DFT results

r2SCAN meta-GGA gives Sc4O5 [I4/m] a compression modulus of 171 GPa.
r2SCAN meta-GGA gives the TlZr4C2 (10-10) surface [P6_3/mmc] a work function φ of 3.46 eV.
r2SCAN meta-GGA predicts that Ti2AgC [Pmmn] has a net spin moment of 0.00 μB/atom.
r2SCAN meta-GGA predicts that the CoFeMn (013) surface [P2_1/m] has a work function φ of 4.53 eV.
r2SCAN+rVV10 gives Bi2Nb2O [I4/mmm] a compression modulus of 61 GPa.
r2SCAN meta-GGA predicts that the Be5Cu3PdRh (11-20) surface [R3m] (remark: on (11−20), with the saddle 0.51 eV below the gas) has a r2SCAN H2(g) dissociative chemisorption barrier of 0 eV.
HSE06 hybrid DFT predicts that MnFeSnSb2(PO4)6 [R3] (carriers: electrons) (remark: without spin-orbit coupling) has a m_e* (HSE06, lightest direction) of 0.59 m₀, a maximum eigenvalue of the electron effective mass tensor at the HSE06 level of 0.66 m₀, an assured HSE06 electron DOS effective mass of 0.45 m₀, a HSE06 Fermi surface complexity factor for electrons of 0.6, an assured electron Fermi-surface complexity factor N_v*K* at the HSE06 level of 0.6 and a smallest HSE06-calculated vertical energy difference between the electron band and the next band near the CB edge of 0.87 eV.
r2SCAN meta-GGA gives NbUB2 [Cmcm] (without spin polarization) a formation energy of -0.28 eV per atom.
HSE06 hybrid DFT predicts that Cu2SiTe3 [Imm2] has a net spin moment of 0.00 μB/atom.
r2SCAN+rVV10 predicts that Ga6InSe10 [R32] has a net spin moment of 0.00 μB/atom.
r2SCAN meta-GGA gives a neutral O-site vacancy (VO) in pseudobrookite-type magnesium dititanate (remark: unsure) a vacancy-induced Δμ_tot of 0.00 μ_B.
r2SCAN+U, scaled to measurement predicts that CdMg2S3 [I4/mmm] has a Mn²⁺ emission energy (r2SCAN+U) of 1.84 eV.
r2SCAN meta-GGA gives Pd4GeP [Pnma] a net spin moment of 0.00 μB/atom.
r2SCAN meta-GGA gives HfAgCsTeS2 [P2_1/m] a ρ of 5.99 g/cm^3, an energy above the convex hull of competing phases of 35 meV per atom, a cohesive energy per atom of 4.30 eV per atom and a density of states at the Fermi level of 0.08 per eV per atom.
HSE06 hybrid DFT predicts that Nb4Cu5Rb7O4Te12 [P4_2/mcm] has a theoretical band gap of 1.37 eV.
HSE06 hybrid DFT gives SrPtO3 [Pnma] a theoretical band gap of 1.75 eV.